{"compound": "a-Ta36Al24C40", "system": "melt-quench model", "method": "PBEsol", "remark": "some light atoms bonded to each other; a learned potential made the glass", "typical distance from each Al atom to its closest Al neighbor [Å]": 2.66, "typical distance from Al to its nearest Ta neighbor [Å]": 2.74, "typical distance from Al to its nearest C neighbor [Å]": 2.04, "typical distance from each Ta atom to its closest Ta neighbor [Å]": 2.89, "typical distance from Ta to its nearest C neighbor [Å]": 2.12, "typical distance from each C atom to its closest C neighbor [Å]": 2.79}